According to r²SCAN, Si11As6H6F4 (P3) has a heat of formation of -0.6 eV/atom.
According to r²SCAN+U+rVV10, Ni6GeO8 (Cmmm) has a magnetic moment of 0.0 μB/atom.
At the r²SCAN level, Pr23Os7Cd4 (P63mc) (remark: 4f moments left out) shows a maximum on-site magnetic moment of 0.04 μ_B, a J_s of 0.01 T and an absolute DOS spin polarization at E_F of 3 %.
According to r²SCAN, stannite CuZn2GaSe4 (I-42m) has a lattice contribution to the thermal conductivity at room temperature, maximized over direction (Boltzmann equation, r2SCAN functional) of 10.00 W/m·K.
At the HSE level, TiCu3NaSe4 (P-421m) shows a calculated direct band gap of 2.56 eV, a mass density of 4.67 g/cm3 and an E_compound − E_competing phases of 30 meV per atom.
At the r²SCAN+rVV10 level, SnCa4Te5 (I4/m) shows a G of 26 GPa and a Young's modulus E of 66 GPa.
At the r²SCAN level, Ru2W9Ta3Ti (I4mm) shows a V/N of 16 Å^3/atom.
According to phonons alone in r²SCAN, at 300 K, Zr2CO (C2/c) has a r2SCAN electron mean free path at room temperature of 6.0 nm.